First-principles data

Task: estimate the harmonic transition-state theory on RPBE//rev-vdW-DF2 result for the reaction CCHCHCO* → CHCHC* + CO* on Ru(10-11).
Answer: 200 °C forward rate constant, log10(k/s⁻¹) 7.5, 300 °C forward rate constant, log10(k/s⁻¹) 8.7, 400 °C forward rate constant, log10(k/s⁻¹) 9.5 and log10 of the reverse reaction rate per site in s⁻¹ at unit coverages and 300 °C 1.3

Q: What does harmonic transition-state theory on RPBE//rev-vdW-DF2 give for CH3OH* → CH2OH* + H* on Mo(321)?
A: The 200 °C forward rate constant, log10(k/s⁻¹) is 4.9, the 300 °C forward rate constant, log10(k/s⁻¹) is 6.1, the 400 °C forward rate constant, log10(k/s⁻¹) is 7.0, the log10 of the reverse reaction rate per site in s⁻¹ at unit coverages and 300 °C is 0.5 and the log10 of the fraction of gas-phase collisions with the surface that lead to reaction at 300 °C is -6.6.